{"formula": "tetragonal Rh4Pt4B", "sg": "I4/mmm, #139", "xc": "GGA-PBE", "theoretical density [g/cm^3]": 15.66, "formation energy with respect to competing phases [meV/atom]": 54, "cohesive energy E_c [eV atom⁻¹]": 5.75, "density of states at the Fermi energy [per eV per atom]": 1.91}
{"formula": "monoclinic Rb3Gd2O5", "sg": "P2/m, #10", "xc": "r²SCAN", "theoretical density [g/cm^3]": 4.90, "formation energy with respect to competing phases [meV/atom]": 71, "cohesive energy E_c [eV atom⁻¹]": 4.89}